Relaxed structures from a DFT study of interstitial H at the C core of the 90° Shockley partial in SiC (F-43m)

They can include metastable forms and reference structures, such as a clean host or a free molecule. Learned potentials proposed many of the starting structures, and made any amorphous part.

The defect in the dipole's cell (C288HSi288, net moment 0.9 μB), relaxed in r2SCAN:
577
Lattice="15.0888 -15.1411 0.0158 16.9147 15.1411 -0.0209 0 0 12.3218" pbc="T T T"
C 15.712 -12.926 0.015
Si 17.464 -12.283 0.015
C 12.055 -10.412 0.016
C 17.395 -10.398 0.009
Si 13.839 -9.772 0.012
C 8.444 -7.886 0.022
C 13.822 -7.882 0.009
Si 15.607 -7.251 0.006
Si 10.241 -7.238 0.006
C 15.641 -5.364 0.005
Si 22.683 -4.802 0.014
Si 6.602 -4.696 0.014
C 22.723 -2.922 0.011
C 27.831 -2.908 0.005
C 6.526 -2.804 0.009
Si 2.877 -2.196 0.015
Si 14.033 -2.198 0.001
C 2.617 -0.308 0.037
C 14.295 -0.314 0.001
Si 0.817 0.324 0.009
Si 6.055 0.36 0.019
C 16.281 2.213 -0.005
C 27.269 2.163 0.013
Si 29.048 2.841 -0.002
Si 12.828 2.896 -0.002
C 18.156 4.735 -0.002
C 23.553 4.677 0.029
C 12.869 4.764 0.003
Si 25.352 5.33 0.009
Si 14.632 5.376 0
Si 19.951 5.354 0.003
C 9.338 7.239 -0.007
C 14.636 7.258 0.004
C 19.968 7.254 0.003
Si 11.102 7.847 0.014
Si 16.401 7.887 -0.001
Si 21.757 7.887 0.008
C 11.076 9.713 0.04
C 16.362 9.778 -0.002
C 21.732 9.789 -0.001
Si 12.82 10.354 0.001
Si 18.129 10.409 -0.005
C 18.029 12.3 -0.01
Si 14.46 12.909 -0.011
Si 24.477 -2.363 0.137
Si 10.918 0.497 0.137
Si 23.542 2.753 0.055
C 24.957 -0.548 0.498
C 26.433 -0.546 1.131
Si 8.819 0.502 1.166
C 20.031 -10.369 1.531
Si 16.511 -9.766 1.549
C 16.49 -7.883 1.546
C 21.772 -7.886 1.535
Si 23.542 -7.301 1.546
Si 18.26 -7.249 1.543
C 12.965 -5.352 1.548
C 18.286 -5.37 1.541
Si 20.057 -4.756 1.541
Si 9.368 -4.661 1.511
Si 14.77 -4.727 1.545
C 20.138 -2.873 1.534
C 14.877 -2.837 1.546
C 9.41 -2.734 1.45
Si 21.906 -2.282 1.545
Si 26.928 -2.348 1.543
Si 11.34 -2.152 1.526
Si 16.692 -2.203 1.537
C 22.145 -0.39 1.48
C 16.937 -0.318 1.523
Si 18.757 0.311 1.493
Si 30.19 0.33 1.51
C 3.263 2.228 1.537
C 13.651 2.22 1.539
C 18.964 2.2 1.524
C 8.451 2.317 1.466
Si 15.429 2.849 1.537
Si 20.793 2.804 1.528
Si 4.987 2.903 1.518
Si 10.204 2.944 1.524
C 15.498 4.739 1.54
C 20.849 4.709 1.541
C 10.222 4.794 1.536
Si 6.698 5.399 1.506
Si 11.991 5.379 1.542
Si 17.277 5.368 1.538
C 17.292 7.261 1.54
Si 13.747 7.872 1.544
Si 19.073 7.89 1.54
C 13.711 9.755 1.545
C 19.041 9.789 1.538
Si 15.462 10.394 1.537
Si 20.823 10.43 1.538
C 15.367 12.289 1.529
Si 17.112 12.932 1.528
C 16.889 14.825 1.525
C 13.06 -12.924 1.555
Si 14.828 -12.285 1.555
C 14.742 -10.402 1.553
Si 11.135 -9.794 1.555
C 11.13 -7.885 1.551
Si 7.545 -7.231 1.562
Si 12.931 -7.248 1.55
C 23.532 -5.454 1.552
C 7.55 -5.299 1.55
Si 25.278 -4.85 1.616
C 3.825 -2.813 1.559
Si 5.613 -2.145 1.571
C 5.338 -0.258 1.616
C 11.759 -0.299 1.589
Si 3.487 0.344 1.567
Si 13.504 0.328 1.557
C 24.396 2.085 1.649
Si 26.274 2.728 1.554
C 26.251 4.658 1.55
Si 22.654 5.328 1.566
C 11.989 7.244 1.552
C 22.669 7.25 1.55
C 25.236 -3.008 1.696
Si 23.879 0.213 1.827
H 26.309 0.092 2.035
C 9.095 -0.278 2.894
Si 8.604 -2.105 3.023
C 29.346 -0.33 3.049
Si 21.329 0.267 3.015
Si 7.582 2.946 3.015
C 7.581 4.801 3.041
C 15.72 -12.924 3.096
Si 17.473 -12.283 3.097
C 12.062 -10.401 3.096
C 17.397 -10.401 3.089
Si 13.848 -9.765 3.092
Si 19.153 -9.759 3.082
C 8.443 -7.886 3.099
C 13.826 -7.88 3.089
C 19.13 -7.888 3.082
Si 20.893 -7.275 3.078
Si 10.237 -7.227 3.088
Si 15.61 -7.249 3.086
C 15.644 -5.364 3.084
C 20.898 -5.418 3.081
C 10.257 -5.303 3.073
Si 22.662 -4.85 3.086
Si 12.081 -4.702 3.088
Si 17.427 -4.732 3.081
Si 6.654 -4.638 3.096
C 22.668 -3.022 3.081
C 27.841 -2.881 3.093
C 12.164 -2.806 3.096
C 17.531 -2.847 3.077
C 6.646 -2.67 3.095
Si 2.871 -2.198 3.092
Si 14.024 -2.19 3.089
Si 19.316 -2.224 3.073
C 2.628 -0.306 3.092
C 14.299 -0.309 3.109
C 19.542 -0.336 3.053
Si 0.835 0.328 3.076
Si 10.87 0.346 3.091
Si 16.104 0.323 3.082
C 11.018 2.238 3.059
C 16.289 2.213 3.075
C 21.663 2.154 3.09
C 27.286 2.191 3.096
C 5.825 2.351 3.07
Si 18.088 2.841 3.069
Si 12.794 2.853 3.074
Si 29.082 2.868 3.07
C 12.849 4.736 3.08
C 18.162 4.737 3.075
C 23.551 4.675 3.126
Si 25.35 5.33 3.091
Si 9.345 5.397 3.071
Si 14.621 5.362 3.079
Si 19.958 5.358 3.08
C 14.629 7.248 3.082
C 9.338 7.252 3.079
C 19.978 7.265 3.08
Si 11.107 7.845 3.098
Si 16.398 7.881 3.079
Si 21.772 7.904 3.085
C 11.088 9.703 3.122
C 16.359 9.773 3.077
C 21.763 9.828 3.078
Si 12.822 10.359 3.087
Si 18.126 10.405 3.075
C 18.026 12.298 3.068
Si 14.473 12.902 3.068
Si 6.019 0.5 3.218
Si 23.532 2.751 3.177
Si 24.346 -2.356 3.255
Si 27.676 0.409 3.306
C 23.86 -0.517 3.705
Si 8.111 0.509 4.252
C 22.311 -0.503 4.393
C 8.441 2.319 4.55
C 13.054 -12.93 4.639
Si 14.829 -12.288 4.639
C 14.74 -10.404 4.634
C 20.031 -10.363 4.631
Si 11.154 -9.768 4.64
Si 16.511 -9.767 4.631
C 11.14 -7.869 4.628
C 16.489 -7.885 4.627
C 21.778 -7.88 4.619
Si 18.259 -7.251 4.622
Si 23.546 -7.285 4.634
Si 7.544 -7.23 4.64
Si 12.936 -7.242 4.628
C 12.97 -5.351 4.623
C 18.284 -5.374 4.622
C 23.543 -5.427 4.639
C 7.55 -5.302 4.635
Si 20.056 -4.765 4.619
Si 9.366 -4.663 4.625
Si 14.773 -4.726 4.624
C 20.132 -2.891 4.615
C 3.808 -2.831 4.627
C 14.883 -2.841 4.622
C 9.403 -2.736 4.621
Si 21.9 -2.329 4.604
Si 26.967 -2.287 4.638
Si 16.693 -2.203 4.618
Si 5.579 -2.146 4.631
C 26.75 -0.384 4.589
C 16.938 -0.318 4.618
Si 13.44 0.339 4.644
Si 18.736 0.316 4.598
Si 30.218 0.324 4.628
C 3.257 2.229 4.627
C 13.64 2.222 4.618
C 18.952 2.207 4.612
Si 15.426 2.846 4.614
Si 20.774 2.821 4.615
Si 4.984 2.91 4.622
Si 10.198 2.899 4.597
C 15.496 4.737 4.618
C 20.842 4.721 4.624
C 26.283 4.719 4.63
C 10.218 4.766 4.607
Si 22.647 5.34 4.646
Si 6.701 5.4 4.593
Si 11.986 5.368 4.623
Si 17.277 5.364 4.617
C 11.987 7.237 4.634
C 17.29 7.258 4.619
C 22.666 7.257 4.63
Si 13.747 7.867 4.623
Si 19.071 7.886 4.62
C 13.714 9.748 4.622
C 19.037 9.781 4.615
Si 15.465 10.392 4.618
Si 20.817 10.421 4.616
C 15.372 12.288 4.61
Si 17.12 12.927 4.61
C 16.916 14.824 4.601
Si 25.298 -4.828 4.678
C 25.28 -2.967 4.729
Si 11.297 -2.154 4.652
C 5.166 -0.283 4.685
C 11.578 -0.269 4.693
Si 3.425 0.336 4.652
C 24.563 2.144 4.737
Si 26.333 2.83 4.67
Si 24.978 0.27 4.95
C 7.827 -0.285 5.962
Si 21.503 0.262 6.039
Si 19.329 -2.219 6.147
Si 8.323 -2.138 6.095
C 19.631 -0.337 6.094
C 29.371 -0.336 6.147
Si 16.093 0.324 6.149
Si 27.578 0.273 6.142
C 21.691 2.16 6.131
C 5.876 2.256 6.147
Si 7.592 2.932 6.103
C 7.58 4.789 6.127
Si 9.347 5.385 6.146
C 15.716 -12.925 6.181
Si 17.467 -12.281 6.179
C 12.057 -10.41 6.178
C 17.398 -10.396 6.172
Si 13.841 -9.77 6.176
Si 19.151 -9.74 6.164
C 8.443 -7.879 6.181
C 13.823 -7.881 6.17
C 19.137 -7.869 6.163
Si 20.905 -7.254 6.16
Si 10.241 -7.235 6.169
Si 15.608 -7.249 6.168
C 15.642 -5.363 6.166
C 20.925 -5.381 6.163
C 10.271 -5.327 6.153
Si 22.695 -4.788 6.178
Si 6.602 -4.695 6.175
Si 12.091 -4.712 6.164
Si 17.428 -4.731 6.162
C 22.75 -2.902 6.176
C 27.849 -2.917 6.171
C 6.526 -2.804 6.17
C 12.195 -2.824 6.161
C 17.534 -2.844 6.158
Si 2.88 -2.197 6.178
Si 14.032 -2.197 6.162
C 2.625 -0.309 6.202
C 14.295 -0.314 6.162
Si 0.831 0.325 6.184
Si 6.055 0.36 6.181
C 16.281 2.213 6.155
C 27.273 2.162 6.183
C 11.074 2.344 6.152
Si 18.081 2.843 6.151
Si 23.537 2.762 6.225
Si 29.052 2.843 6.172
Si 12.828 2.896 6.158
C 18.156 4.736 6.159
C 23.551 4.684 6.188
C 12.869 4.764 6.163
Si 25.348 5.341 6.174
Si 14.632 5.376 6.16
Si 19.951 5.355 6.163
C 9.34 7.241 6.154
C 14.636 7.258 6.163
C 19.968 7.255 6.163
Si 11.104 7.848 6.176
Si 16.402 7.886 6.16
Si 21.757 7.888 6.168
C 11.081 9.715 6.202
C 16.364 9.776 6.159
C 21.732 9.79 6.159
Si 12.827 10.35 6.166
Si 18.13 10.407 6.157
C 18.032 12.298 6.153
Si 14.476 12.904 6.155
Si 24.516 -2.326 6.323
Si 10.918 0.497 6.298
C 25.051 -0.499 6.756
Si 8.819 0.502 7.327
C 26.578 -0.499 7.488
C 9.41 -2.734 7.611
C 22.161 -0.382 7.635
C 8.451 2.317 7.627
C 13.057 -12.933 7.719
Si 14.821 -12.29 7.721
C 14.74 -10.404 7.714
C 20.032 -10.368 7.692
Si 11.131 -9.796 7.72
Si 16.509 -9.767 7.712
C 11.129 -7.885 7.711
C 16.49 -7.884 7.707
C 21.775 -7.884 7.696
Si 23.545 -7.297 7.707
Si 7.544 -7.228 7.723
Si 12.929 -7.249 7.712
Si 18.26 -7.248 7.704
C 12.964 -5.352 7.709
C 18.288 -5.369 7.702
C 23.539 -5.449 7.713
C 7.55 -5.297 7.711
Si 20.06 -4.753 7.702
Si 9.368 -4.66 7.672
Si 14.77 -4.727 7.706
C 20.143 -2.87 7.693
C 3.826 -2.814 7.721
C 14.876 -2.837 7.707
Si 21.913 -2.273 7.704
Si 26.959 -2.336 7.716
Si 11.34 -2.151 7.687
Si 16.691 -2.203 7.697
Si 5.614 -2.146 7.733
C 11.759 -0.299 7.75
C 16.936 -0.317 7.683
Si 3.489 0.343 7.733
Si 13.504 0.328 7.718
Si 18.756 0.312 7.652
Si 30.186 0.315 7.695
C 3.264 2.228 7.7
C 13.651 2.22 7.7
C 18.962 2.201 7.684
Si 26.261 2.737 7.726
Si 15.429 2.849 7.698
Si 20.791 2.806 7.689
Si 4.987 2.904 7.68
Si 10.204 2.944 7.684
C 15.498 4.739 7.7
C 20.848 4.711 7.701
C 26.244 4.67 7.705
C 10.222 4.794 7.697
Si 22.652 5.332 7.728
Si 6.699 5.401 7.668
Si 11.992 5.377 7.702
Si 17.277 5.368 7.7
C 11.99 7.242 7.713
C 17.292 7.261 7.701
C 22.668 7.254 7.711
Si 13.749 7.87 7.706
Si 19.073 7.89 7.702
C 13.714 9.749 7.708
C 19.041 9.788 7.7
Si 15.464 10.392 7.7
Si 20.823 10.429 7.699
C 15.372 12.281 7.692
Si 17.113 12.929 7.692
C 16.893 14.822 7.69
Si 25.287 -4.844 7.779
C 5.34 -0.258 7.778
C 24.381 2.108 7.811
C 25.259 -2.999 7.864
Si 23.902 0.233 8.011
C 9.095 -0.278 9.055
Si 27.399 0.269 9.123
Si 19.151 -9.76 9.243
C 13.822 -7.887 9.249
C 19.129 -7.889 9.243
Si 15.606 -7.253 9.247
Si 20.892 -7.276 9.238
Si 10.236 -7.227 9.248
C 15.642 -5.367 9.244
C 20.897 -5.419 9.241
C 10.257 -5.303 9.234
Si 22.661 -4.851 9.245
Si 12.08 -4.703 9.249
Si 17.426 -4.733 9.241
C 22.667 -3.025 9.238
C 17.529 -2.848 9.236
Si 14.024 -2.191 9.25
Si 19.315 -2.223 9.23
Si 8.604 -2.105 9.184
C 19.542 -0.335 9.21
C 29.276 -0.336 9.184
Si 0.827 0.324 9.243
Si 16.104 0.323 9.243
Si 21.33 0.267 9.168
C 11.018 2.237 9.22
C 16.288 2.213 9.236
C 27.243 2.165 9.232
C 5.825 2.35 9.232
Si 18.088 2.841 9.231
Si 29.033 2.825 9.23
Si 7.582 2.945 9.176
Si 12.794 2.853 9.235
C 12.849 4.735 9.242
C 18.162 4.737 9.237
C 7.581 4.799 9.202
Si 9.344 5.395 9.232
Si 14.621 5.362 9.241
Si 19.957 5.358 9.242
C 9.338 7.249 9.239
C 14.629 7.246 9.244
C 19.978 7.265 9.242
Si 16.397 7.881 9.242
Si 21.772 7.904 9.248
C 16.359 9.772 9.241
C 21.763 9.828 9.24
Si 18.125 10.405 9.238
C 18.025 12.296 9.233
Si 14.462 12.915 9.223
C 15.717 -12.926 9.258
Si 17.469 -12.284 9.259
C 12.05 -10.421 9.255
C 17.396 -10.403 9.251
Si 13.835 -9.777 9.253
C 8.442 -7.883 9.261
Si 6.654 -4.638 9.258
C 27.844 -2.904 9.261
C 12.164 -2.806 9.257
C 6.646 -2.671 9.256
Si 2.869 -2.199 9.256
C 2.625 -0.307 9.256
C 14.299 -0.309 9.27
Si 10.87 0.346 9.252
C 21.658 2.156 9.251
Si 23.524 2.762 9.338
C 23.546 4.683 9.288
Si 25.349 5.333 9.252
Si 11.107 7.841 9.258
C 11.089 9.695 9.282
Si 12.823 10.353 9.252
Si 24.344 -2.355 9.409
Si 6.019 0.499 9.38
C 23.833 -0.521 9.844
Si 8.111 0.508 10.413
C 22.299 -0.51 10.549
C 26.717 -0.379 10.687
Si 30.151 0.311 10.743
C 8.441 2.319 10.711
C 13.037 -12.938 10.793
Si 14.812 -12.297 10.795
C 14.734 -10.409 10.794
C 20.03 -10.365 10.792
Si 11.148 -9.776 10.795
Si 16.505 -9.772 10.79
C 11.139 -7.874 10.788
C 16.486 -7.888 10.788
C 21.775 -7.884 10.779
Si 18.255 -7.254 10.783
Si 23.543 -7.29 10.794
Si 7.544 -7.232 10.802
Si 12.934 -7.245 10.788
C 12.969 -5.353 10.784
C 18.28 -5.377 10.782
C 23.537 -5.435 10.799
C 7.55 -5.303 10.797
Si 20.051 -4.769 10.778
Si 25.293 -4.837 10.833
Si 9.366 -4.663 10.786
Si 14.772 -4.728 10.785
C 20.124 -2.895 10.773
C 3.808 -2.832 10.789
C 14.883 -2.842 10.783
C 9.403 -2.736 10.782
Si 21.89 -2.336 10.758
Si 26.944 -2.276 10.783
Si 11.297 -2.154 10.813
Si 16.693 -2.204 10.778
Si 5.578 -2.147 10.793
C 5.165 -0.284 10.846
C 16.938 -0.319 10.778
Si 3.423 0.335 10.813
Si 13.44 0.339 10.806
Si 18.736 0.315 10.757
C 3.256 2.228 10.787
C 13.64 2.222 10.779
C 18.951 2.206 10.774
Si 15.426 2.846 10.775
Si 20.774 2.819 10.777
Si 26.331 2.811 10.799
Si 4.982 2.909 10.783
Si 10.198 2.898 10.758
C 15.496 4.736 10.78
C 20.842 4.72 10.787
C 26.279 4.71 10.787
C 10.217 4.765 10.768
Si 22.647 5.34 10.809
Si 6.699 5.397 10.753
Si 11.986 5.367 10.784
Si 17.277 5.364 10.778
C 11.987 7.235 10.795
C 17.29 7.258 10.781
C 22.666 7.258 10.793
Si 13.747 7.865 10.786
Si 19.071 7.885 10.782
C 13.713 9.744 10.787
C 19.037 9.781 10.777
Si 15.46 10.396 10.779
Si 20.817 10.42 10.778
C 15.363 12.29 10.771
Si 17.108 12.931 10.77
C 16.884 14.825 10.756
C 25.266 -2.985 10.882
C 11.578 -0.269 10.855
C 24.552 2.138 10.889
Si 24.952 0.254 11.059
C 7.827 -0.285 12.124
Si 21.499 0.256 12.197
Si 27.552 0.284 12.199
Si 19.148 -9.743 12.324
C 19.133 -7.873 12.323
Si 20.9 -7.26 12.32
C 20.915 -5.389 12.323
C 10.271 -5.329 12.314
Si 12.09 -4.713 12.324
Si 17.426 -4.733 12.323
C 12.195 -2.825 12.322
C 17.532 -2.846 12.319
Si 19.326 -2.222 12.307
Si 8.323 -2.139 12.257
C 19.629 -0.34 12.255
C 29.341 -0.334 12.308
Si 16.094 0.323 12.31
C 21.693 2.154 12.294
C 5.876 2.255 12.308
C 11.074 2.344 12.313
Si 18.081 2.842 12.313
Si 7.591 2.932 12.263
C 7.58 4.787 12.288
Si 9.346 5.383 12.306
